Computed values

## cubic elemental manganese (Mn) [Pm3̄n], (1 1 1) surface plane, 6.6 Å film
DFT-PBEsol results
remark: doubtful
calculated energy band gap: 0.00 eV
lab value: bulk Mn (β, P4132): band gap 0 eV (metallic, no gap)